Calculated properties

Q: What does GGA-PBE give for the Al2NP(11-20) surface (space group R3m) (3.4 Å thick film)?
A: The calculated band gap is 2.6 eV.